Simulation summary

Within rev-vdW-DF2, Hf₂MoSe₆ in C2/m, No. 12 is found to have a magnetic moment of 0.10 μ_B/atom.

C₆H₈I₄Hg₂N₂ in P-1, No. 2 was studied in PET-MAD-S 1.6+D3(BJ) (machine-learned potential), where its bulk elastic modulus equals 10 GPa.